With transition-state theory on ωB97M-V//r2SCAN+rVV10, we obtain for the reaction [C8H11O2Si]* + Ru(tmm)(CO)3 → [C8H11O2Si]Ru(tmm)(CO)2* + CO (Ru(tmm)(CO)3 = tricarbonyl(trimethylenemethane)ruthenium) at a full inhibitor layer of trimethoxy(phenyl)silane (bound by SiPh(OMe)3 + H* → SiC8H11O2* + CH4O; 2.1 per nm²), less one molecule per cell, on amorphous SiO2 film surface with an areal OH density of 4.1/nm² (at a gas pressure of 10 Pa, in a 1.45 nm² simulation cell) (remark: not checked against measurements; an unconfirmed saddle; one patch of a glass that a learned potential made; the reference layer relaxed to a lower form; the slab has a lower form; with estimated vibrations) a log10 of the rate constant of the reaction from the adsorbed state in s⁻¹ (250 °C) of -9.8.
Calculations on the reaction Mo(CO)6 → Mo(CO)5* + CO at a full inhibitor layer of butyltrihydroxysilane (bound by Si(nBu)(OH)3 + NH2* → SiC4H11O3* + NH3; 3.4 per nm²), less one molecule per cell, on a-Si3N4 with 4.3 NH2/nm² and 4.3 NH/nm² (at a gas pressure of 10 Pa, in a 1.16 nm² simulation cell) with transition-state theory on HSE06-D3(BJ)//r2SCAN+rVV10 (remark: not checked against measurements; from a constrained structure, not a true saddle; its edge-sharing tetrahedra may be unusually reactive; one patch of a glass that a learned potential made; the reference layer relaxed to a lower form; the slab has a lower form; with estimated vibrations) yield a log10 of the rate constant of the reaction from the adsorbed state in s⁻¹ (250 °C) of -3.8.